Calculated properties

Calculations on CdMg$_3$ (P6$_3$/mmc) with r2SCAN+rVV10 yield a formation energy of -0.07 eV/atom. As measured, it has a formation enthalpy of -0.0585 eV/atom (DO19).